{"compound": "ordered TiS1.5Te0.5", "space_group": "No. 156", "method": "r²SCAN+rVV10", "lowest Γ-point phonon frequency excluding acoustic modes (imaginary reported as negative) [cm^-1]": 31.43}
{"compound": "In4N3As", "space_group": "No. 25", "method": "DFT (PBEsol)", "lowest Γ-point phonon frequency excluding acoustic modes (imaginary reported as negative) [cm^-1]": 59.25}
{"compound": "La2Ir2Cu", "space_group": "No. 71", "method": "PET-OMat-S (machine-learned potential)", "lowest Γ-point phonon frequency excluding acoustic modes (imaginary reported as negative) [cm^-1]": 66.99}
{"compound": "SrPtGa3", "space_group": "I4mm", "system": "at 5 GPa", "method": "DFT (r2SCAN)", "lowest Γ-point phonon frequency excluding acoustic modes (imaginary reported as negative) [cm^-1]": 79.12}
{"compound": "ordered Ta0.5Nb0.5As2", "space_group": "No. 8", "method": "DFT (r2SCAN)", "lowest Γ-point phonon frequency excluding acoustic modes (imaginary reported as negative) [cm^-1]": 132.6}
{"compound": "NbFeNiSi2", "space_group": "I-4m2", "method": "optPBE-vdW", "lowest Γ-point phonon frequency excluding acoustic modes (imaginary reported as negative) [cm^-1]": 134.3}
{"compound": "LaScGa2", "space_group": "No. 225", "method": "PET-OMAD-S (machine-learned potential)", "lowest Γ-point phonon frequency excluding acoustic modes (imaginary reported as negative) [cm^-1]": 141.4}
{"compound": "Al2BP2As", "space_group": "No. 156", "method": "DFT (r2SCAN)", "lowest Γ-point phonon frequency excluding acoustic modes (imaginary reported as negative) [cm^-1]": 97.22, "average κ_L at 300 K [W/m-K]": 47.87, "phonon thermal conductivity perpendicular to the c-axis at 300 K [W/m-K]": 51.74, "lattice thermal conductivity parallel to c (300 K) [W/m-K]": 40.14, "κ_l,avg (300 K, no isotope scattering) [W/m-K]": 48.22}
{"compound": "ZrPtSn", "space_group": "No. 216", "system": "+1.5% uniaxial strain along [001]", "method": "BEEF-vdW", "lowest Γ-point phonon frequency excluding acoustic modes (imaginary reported as negative) [cm^-1]": 154.7}
{"compound": "ordered Mg0.6Zn0.4Se", "space_group": "No. 166", "method": "DFT (PBEsol)", "lowest Γ-point phonon frequency excluding acoustic modes (imaginary reported as negative) [cm^-1]": 44.73}
{"compound": "RbLiGa2S4", "space_group": "I-4", "method": "hybrid DFT (HSE06)", "lowest Γ-point phonon frequency excluding acoustic modes (imaginary reported as negative) [cm^-1]": 62.25}
{"compound": "ordered LiNbSe1.5S0.5", "space_group": "No. 156", "system": "-3% uniaxial strain along [11-20]", "method": "DFT (r2SCAN)", "lowest Γ-point phonon frequency excluding acoustic modes (imaginary reported as negative) [cm^-1]": 47.34}
{"compound": "Zr2TiAu", "space_group": "No. 123", "method": "PET-OMat-S (machine-learned potential)", "lowest Γ-point phonon frequency excluding acoustic modes (imaginary reported as negative) [cm^-1]": 86.16}
{"compound": "AlGaSb2O8", "space_group": "P2", "system": "-1% biaxial strain in the (001) plane", "method": "DFT (r2SCAN)", "lowest Γ-point phonon frequency excluding acoustic modes (imaginary reported as negative) [cm^-1]": 178.0, "relative permittivity ε_r (electronic contribution, averaged over directions)": 3.931, "zero-frequency electronic refractive index (directional average)": 1.983}
{"compound": "PbGe3", "space_group": "No. 122", "method": "hybrid DFT (HSE06)", "lowest Γ-point phonon frequency excluding acoustic modes (imaginary reported as negative) [cm^-1]": 46.96}
{"compound": "Ir2B", "space_group": "No. 58", "method": "DFT (r2SCAN)", "lowest Γ-point phonon frequency excluding acoustic modes (imaginary reported as negative) [cm^-1]": -72.35}
{"compound": "Na2CdSiSe4", "space_group": "No. 121", "method": "PBEsol+D4", "lowest Γ-point phonon frequency excluding acoustic modes (imaginary reported as negative) [cm^-1]": 55.81, "relative permittivity ε_r (electronic contribution, averaged over directions)": 6.637, "zero-frequency electronic refractive index (directional average)": 2.576, "optical anisotropy Δn (n_e − n_o)": 0.361}
{"compound": "Na2AgBi", "space_group": "No. 63", "method": "PET-OMAD-S+D3(BJ) (machine-learned potential)", "lowest Γ-point phonon frequency excluding acoustic modes (imaginary reported as negative) [cm^-1]": 49.31, "average κ_L at 300 K [W/m-K]": 1.444, "κ_l,avg (300 K, no isotope scattering) [W/m-K]": 1.445}
{"compound": "AgZn2AlS4", "space_group": "No. 121", "method": "DFT (PBEsol)", "lowest Γ-point phonon frequency excluding acoustic modes (imaginary reported as negative) [cm^-1]": 57.39, "relative permittivity ε_r (electronic contribution, averaged over directions)": 6.189, "average κ_L at 300 K [W/m-K]": 5.137, "lattice thermal conductivity parallel to c (300 K) [W/m-K]": 4.646, "κ_l,avg (300 K, no isotope scattering) [W/m-K]": 5.211, "zero-frequency electronic refractive index (directional average)": 2.488}
{"compound": "InGa2AlAs4", "space_group": "Pmm2", "system": "+2.4% biaxial strain in the (100) plane, other dimensions held", "method": "SOGGA", "lowest Γ-point phonon frequency excluding acoustic modes (imaginary reported as negative) [cm^-1]": 52.24}
{"compound": "SrGa2Se2Te2", "space_group": "No. 66", "method": "DFT (PBEsol)", "lowest Γ-point phonon frequency excluding acoustic modes (imaginary reported as negative) [cm^-1]": 36.42}
{"compound": "TaIrGe", "space_group": "F-43m", "system": "+2% biaxial strain in the (110) plane", "method": "DFT (r2SCAN)", "lowest Γ-point phonon frequency excluding acoustic modes (imaginary reported as negative) [cm^-1]": 168.5, "relative permittivity ε_r (electronic contribution, averaged over directions)": 16.81, "zero-frequency electronic refractive index (directional average)": 4.100}
{"compound": "L12 NbIr3", "system": "+3% uniaxial strain along [111]", "method": "optB88-vdW", "lowest Γ-point phonon frequency excluding acoustic modes (imaginary reported as negative) [cm^-1]": 103.1}
{"compound": "NbRhSi", "space_group": "No. 216", "method": "DFT (PBEsol)", "lowest Γ-point phonon frequency excluding acoustic modes (imaginary reported as negative) [cm^-1]": 251.9, "optical anisotropy Δn (n_e − n_o)": 0.000}
{"compound": "Sr2ScNbO6", "space_group": "No. 225", "system": "on the lattice of Ba2ScNbO6", "method": "N12", "lowest Γ-point phonon frequency excluding acoustic modes (imaginary reported as negative) [cm^-1]": -122.0}
{"compound": "WSnO4", "space_group": "Pnna", "system": "+1.5% biaxial strain in the (001) plane", "method": "hybrid DFT (HSE06)", "lowest Γ-point phonon frequency excluding acoustic modes (imaginary reported as negative) [cm^-1]": -43.29}
{"compound": "Ta4Pd5Au", "space_group": "No. 65", "method": "DFT (r2SCAN)", "lowest Γ-point phonon frequency excluding acoustic modes (imaginary reported as negative) [cm^-1]": 74.49}
{"compound": "YAl2Ge2", "space_group": "No. 164", "method": "rev-vdW-DF2", "lowest Γ-point phonon frequency excluding acoustic modes (imaginary reported as negative) [cm^-1]": 105.0}
{"compound": "Ba2LaRuO6", "space_group": "P-1", "system": "at 4 GPa", "method": "PET-OMat-S (machine-learned potential)", "remark": "not the ground state", "lowest Γ-point phonon frequency excluding acoustic modes (imaginary reported as negative) [cm^-1]": 42.59}
{"compound": "ZnTe", "space_group": "No. 181", "system": "+1.2% biaxial strain in the (11-20) plane", "method": "hybrid DFT (HSE06)", "lowest Γ-point phonon frequency excluding acoustic modes (imaginary reported as negative) [cm^-1]": 51.08}
{"compound": "LaAu2Si2", "space_group": "No. 139", "method": "hybrid DFT (HSE06)", "lowest Γ-point phonon frequency excluding acoustic modes (imaginary reported as negative) [cm^-1]": 61.85}
{"compound": "Ca4OS3", "space_group": "No. 31", "system": "+1.2% shear strain between [100] and [010]", "method": "PBE0", "lowest Γ-point phonon frequency excluding acoustic modes (imaginary reported as negative) [cm^-1]": 48.03}